DFT results

Mg6Al2N (Fm-3m) by HSE06 → bulk modulus 57 GPa
TlMgBiBr₆ (P312) by PET-OMat-S (machine-learned potential) → bulk modulus 14 GPa
TiMoPt₂Al₄ (Pmmm) by PBEsol → bulk modulus 171 GPa
Sc₃NiIn₂ (P4/mmm) by PET-OMat-S (machine-learned potential) → bulk modulus 77 GPa
Ti₂PtAl₃ (Cmmm) by PET-OMat-S (machine-learned potential) → bulk modulus 128 GPa
Ca₂Pd₃Sb (R3̄m) by MACE-MPA-0 (machine-learned potential) → bulk modulus 72 GPa
Fe2CoZn (P4mm) by PBEsol → bulk modulus 176 GPa
GeSi₄C₄Sn (I4̄) by PBEsol → bulk modulus 163 GPa
Be₂CdZn₂Te₅ (R3m) by SevenNet-l3i5 (machine-learned potential) → bulk modulus 44 GPa
ScNb₂Zn₆ (P6/mmm) by PBEsol → bulk modulus 128 GPa
HfMnCuRh (F-43m) by PET-OMat-S (machine-learned potential) → bulk modulus 143 GPa
Ti₂W₃C₅ (Amm2) by PBEsol → bulk modulus 316 GPa
Ag₂CdPbS₄ (I4̄2m) by PBEsol → bulk modulus 59 GPa
La2RhPd (Amm2) by PBEsol → bulk modulus 82 GPa
RbGeAs (P3m1) by PET-OMat-S (machine-learned potential) → bulk modulus 30 GPa
Ti₂PtPdSi₂ (Pmn2₁) by PBEsol → bulk modulus 194 GPa
PdAlO2 (R-3m) by BEEF-vdW → bulk modulus 177 GPa
Pb₃CdTe₄ (P4/mmm) by GFN1-xTB (tight binding) → bulk modulus 82 GPa
Hf₂GaN (P6₃/mmc) by PET-OMAD-S (machine-learned potential) → bulk modulus 152 GPa
wurtzite GaP (P63mc) by PET-OMAD-S (machine-learned potential) → bulk modulus 77 GPa; vs experiment: GaP (cubic, F-43m): bulk modulus = 89 GPa
KLiSe (P4/nmm) by PBEsol → bulk modulus 26 GPa
Mg₂PtCu (Fm3̄m) by PBEsol → bulk modulus 103 GPa
Hf₂Pt₂GeSn (R3m) by PET-MAD-S 1.6 (machine-learned potential) → bulk modulus 141 GPa
TaNi₆In (P4/mmm) by PBEsol → bulk modulus 208 GPa
Mg₃Hg₂O₅ (C2/m) by PBEsol → bulk modulus 134 GPa
Ba₂Sr₂Bi₂O (I4/mmm) by PBEsol+D3 → bulk modulus 39 GPa
Mg₂Zn₅STe₆ (R3m) by PBEsol → bulk modulus 47 GPa
HgIn2Te3Se (Cm) by HSE12 → bulk modulus 29 GPa
ZrPt₂S₅Se (P3m1) by rVV10 → bulk modulus 47 GPa
BaIrRhP₂ (I4̄m2) by PET-OMat-S (machine-learned potential) → bulk modulus 87 GPa
AlIn₂AuO₆ (P1̄) by MACE-MPA-0 (machine-learned potential) → bulk modulus 150 GPa
Zr₂PtNiGe₂ (P4̄m2) by PBEsol → bulk modulus 154 GPa